Simulation summary

| Crystal | System | Method | Remark | Result |
|---|---|---|---|---|
| amorphous HfO2 with 6.7 OH per nm² | reaction O-H* + Hf(NMe2)4 → O-Hf(NMe2)3* + HNMe2 (Hf(NMe2)4 = tetrakis(dimethylamido)hafnium) at a full inhibitor layer of 1,2-ethanedithiol (bound by ethanedithiol + OH* → C2H5S2* + H2O; 3.3 per nm²), less one molecule per cell,, 1.19 nm² cell, gas at 10 Pa | transition-state theory on r2SCAN+rVV10 | not checked against measurements; from a constrained structure, not a true saddle; one patch of a glass that a learned potential made; with estimated vibrations | log10 of the net rate per site in s⁻¹, ignoring competing reactions (150 °C) 4.1; log10 of the net rate per site in s⁻¹, ignoring competing reactions (250 °C) 4.1; log10 of the net rate per site in s⁻¹, ignoring competing reactions (350 °C) 3.5 |
| amorphous SiO2 surface with an OH density of 4.1 nm⁻² | reaction O-H* + Cu(hfac)2 → O-Cu(hfac)* + Hhfac (Cu(hfac)2 = bis(hexafluoroacetylacetonato)copper) at a full inhibitor layer of (dimethylamino)trimethylsilane (bound by SiMe3(NMe2) + H* → SiC3H9* + C2H7N; 2.8 per nm²), less one molecule per cell,, 1.45 nm² cell, gas at 10 Pa | transition-state theory on optB88-vdW//r2SCAN+rVV10 | not checked against measurements; an unconfirmed saddle; one patch of a glass that a learned potential made; the slab has a lower form; with estimated vibrations | log10 of the net rate per site in s⁻¹, ignoring competing reactions (150 °C) -3.6; log10 of the net rate per site in s⁻¹, ignoring competing reactions (250 °C) -2.6; log10 of the net rate per site in s⁻¹, ignoring competing reactions (350 °C) -2.4 |
| TiN(111), with a full layer of O in the places of the next N, and H on one O in three, carrying the product of Ru(chd)(CO)3 → Ru(chd)(CO)2* + CO | reaction Ru(chd)(CO)2* + H2 → Ru(chd)(CO)2(H2) (which leaves the surface), 0.93 nm² cell, gas at 10 Pa | transition-state theory on optB88-vdW//r2SCAN+rVV10 | not checked against measurements | log10 of the net rate per site in s⁻¹, ignoring competing reactions (150 °C) -1.7; log10 of the net rate per site in s⁻¹, ignoring competing reactions (250 °C) -0.5; log10 of the net rate per site in s⁻¹, ignoring competing reactions (350 °C) 0.2; log10 of the net rate per site in s⁻¹, ignoring competing reactions (450 °C) 0.7 |